DFT results

Mo(C6H6)2 adsorbed on a full inhibitor layer of acetic acid (bound by AcOH + OH* → C2H3O2* + H2O; 3.4 per nm²), less one molecule per cell, on a-SiO₂ (4.1 OH/nm²) (1.45 nm² surface unit cell) was studied in rev-vdW-DF2//r²SCAN+rVV10 (remark: not checked against measurements; a structure isn't fully relaxed; one patch of a glass that a learned potential made; the slab has a lower form), where its molecular adsorption energy (negative if bound) equals -0.50 eV.